DFT results

Al₃Co (No. 166), (112̄0) surface plane, 8.4 Å film by DFT-LDA (remark: doubtful) -> WF 4.04 eV
Te₄TiZn (No. 10), (100) surface plane, 11.8 Å film by DFT (PBEsol) -> WF 5.08 eV
IrTe2 (C2/m), under +0.75% of biaxial strain in the (11-20) plane by PBE+D3(BJ) -> DOS near E_F (about ±0.4 eV) 0.531 states/eV per atom
CoFe₂Ni (No. 119), (100) surface plane, 3.5 Å film by DFT (PBE) -> WF 4.23 eV
MgSe₂Zn (No. 156), (112̄0) surface plane, 6.2 Å film by DFT (PBE) -> electron affinity (EA) 3.52 eV
AlBiS₃ (No. 156), nanosheet, 1 layer by HSEsol (remark: doubtful) -> ionisation energy 5.62 eV
C₂GeO₄Si₃ (No. 5) by PBE+D3(BJ) -> static relative permittivity 7.2
Al₂InSb₃ (No. 156), Al_Sb× (site 2 of 6), 36-atom cell, from the pure elements by PET-OMAD-S (machine-learned potential) -> energy of formation 1.78 eV
S₃Se₃Sn₂Ti (No. 156), Ga_Sn (site 2 of 2), 1 in 8 by DFT-LDA (remark: doubtful) -> M_tot per cell 0.373 μ_B, maximum site-projected spin moment 0.081 μ_B
IrO₂ (No. 136), (100) surface plane, 4.5 Å film by DFT (PBE) -> mean nearest-neighbor separation 1.966 angstrom, vertical distance between the film's topmost and bottommost nuclei 4.112 angstrom, shortest interatomic distance d_min 1.965 angstrom
BNO₂ (No. 25), nanosheet, 1 layer by PBE+D3(BJ) (remark: doubtful) -> electron affinity (EA) 7.16 eV
CaF2-type NiSi₂, (111) surface plane, 12.4 Å film by vdW-DF-cx -> surface energy 1.38 J m-2
Ni, (110) surface plane, 11.0 Å film by PET-OMat-S (machine-learned potential) -> surface energy 2.45 J m-2 [experimental value: Ni (Fm-3m): mean surface energy 1.94 J/m² (at melting point, in vacuum, zero creep)]
ZnHgTe2 (R3m), (11-20) surface, 4.5 Å film by PBE+D3(BJ) -> electron affinity (EA) 3.59 eV
zinc-blende GaN (F-43m), (110) surface, 11.1 Å film by DFT (PBE) -> electron affinity (EA) 4.15 eV [experimental value: GaN (P63mc): electron affinity 4.06 eV (approximate)]
S₃SeSn₂, Sn_Se× in a sheet, 36-atom cell by DFT-LDA (remark: doubtful) -> ionisation energy 5.72 eV
AgCuPdSn (Pmn21), (100) surface, 4.5 Å film by MS2 (remark: doubtful: it includes the strain energy of another functional's geometry) -> surface energy 1.08 J m-2
GaInO₄Zn (No. 160) by DFT-LDA -> a 3.278 angstrom, lattice parameter c 25.48 angstrom
ZrSnS4 (P2/m), sheet, 1 layer by PBE+D3(BJ) -> theoretical minimum vertical band gap 0.902 eV
CoScSi (No. 62), (010) surface plane, 4.0 Å film by r2SCAN meta-GGA -> DOS near E_F (about ±0.2 eV) 0.825 states/eV per atom
ZrSnS2Se2 (Cm) by PBE+D3(BJ) -> average interlayer spacing 5.895 angstrom
AlFe₂V (No. 225), neutral vanadium-on-Al antisite defect, 32-atom cell, from the pure elements by DFT (PBEsol) -> energy of formation 1.08 eV
O₄PV (No. 82), (100) surface plane, 10.5 Å film by WC -> magnetic moment 0.33 μB/atom
MgO₂Zn (No. 115) by WC -> C44 65.38 GPa, Poisson's ratio from the Hill-averaged bulk and shear moduli 0.373, longitudinal sound velocity v_l (polycrystalline) 6.545 km/s, speed of sound (shear waves, polycrystal) 2.949 km/s, elastic Debye temperature θ_D 432.6 K